crystal  space group  system  theory  remark  result
AuSn<sub>4</sub>Sb  C2/c  (110) surface, 11.4 Å film  PBEsol  -  average nearest-neighbor distance 2.825 Å; slab thickness between the outermost nuclei 8.985 Å; minimum nearest-neighbour distance 2.712 Å
IrGe4  Ccce  (001) surface, 8.5 Å film  r²SCAN  -  average nearest-neighbor distance 2.446 Å; slab thickness between the outermost nuclei 7.312 Å; minimum nearest-neighbour distance 2.372 Å
Pd<sub>2</sub>Au<sub>8</sub>Ag  C2/m  (100) surface, 14.0 Å film  r²SCAN  -  average nearest-neighbor distance 2.791 Å; slab thickness between the outermost nuclei 12.97 Å; minimum nearest-neighbour distance 2.668 Å
Nb<sub>5</sub>Cr<sub>4</sub>Fe  P4/mmm  (110) surface, 8.6 Å film  r²SCAN  -  average nearest-neighbor distance 2.642 Å; slab thickness between the outermost nuclei 6.692 Å; minimum nearest-neighbour distance 2.559 Å
Sc2CoGa  Fm-3m  (110) surface, 4.5 Å film  PBEsol  not the ground state  average nearest-neighbor distance 2.440 Å; slab thickness between the outermost nuclei 2.481 Å; minimum nearest-neighbour distance 2.360 Å
MgAg<sub>2</sub>SiS<sub>4</sub>  I-42m  (100) surface, 11.0 Å film  HSE06  -  average nearest-neighbor distance 2.230 Å; slab thickness between the outermost nuclei 11.22 Å; minimum nearest-neighbour distance 2.064 Å
Rh<sub>5</sub>Co  P-3m1  (10-10) surface, 9.2 Å film  r²SCAN  -  average nearest-neighbor distance 2.562 Å; slab thickness between the outermost nuclei 8.346 Å; minimum nearest-neighbour distance 2.463 Å
NbNiTe5  Cmcm  sheet, 2 layers  r2SCAN+D3(BJ)  -  average nearest-neighbor distance 2.642 Å; out-of-plane distance between the outermost atoms 11.19 Å; avg. interlayer spacing 6.684 Å
GeSiO4  P-421m  (001) surface, 11.2 Å film  r²SCAN  -  average nearest-neighbor distance 1.791 Å; slab thickness between the outermost nuclei 9.900 Å; minimum nearest-neighbour distance 1.740 Å
theta-TaN  P-6m2  (11-20) surface, 5.9 Å film  r²SCAN  -  average nearest-neighbor distance 2.111 Å; slab thickness between the outermost nuclei 4.198 Å; minimum nearest-neighbour distance 2.052 Å
La<sub>9</sub>Ga<sub>4</sub>  I4/m  (101) surface, 14.0 Å film  r²SCAN  -  average nearest-neighbor distance 3.081 Å; slab thickness between the outermost nuclei 12.93 Å; minimum nearest-neighbour distance 2.975 Å
Ta<sub>4</sub>WC<sub>5</sub>  I4/mmm  (110) surface, 8.8 Å film  r²SCAN  -  average nearest-neighbor distance 2.133 Å; slab thickness between the outermost nuclei 7.088 Å; minimum nearest-neighbour distance 2.056 Å
perovskite RbCuF<sub>3</sub>  I4/mcm  (100) surface, 11.8 Å film  r²SCAN  -  average nearest-neighbor distance 2.064 Å; slab thickness between the outermost nuclei 11.33 Å; minimum nearest-neighbour distance 1.807 Å
Au<sub>3</sub>CuGa<sub>2</sub>  Pmmn  (010) surface, 10.7 Å film  r²SCAN  -  average nearest-neighbor distance 2.578 Å; slab thickness between the outermost nuclei 8.762 Å; minimum nearest-neighbour distance 2.516 Å
AuAg<sub>4</sub>  I4/mmm  (110) surface, 4.1 Å film  r²SCAN  -  average nearest-neighbor distance 2.841 Å; slab thickness between the outermost nuclei 2.030 Å; minimum nearest-neighbour distance 2.808 Å
CsInBr<sub>3</sub>  P-1  (010) surface, 15.0 Å film  HSE06  -  average nearest-neighbor distance 2.794 Å; slab thickness between the outermost nuclei 13.04 Å; minimum nearest-neighbour distance 2.553 Å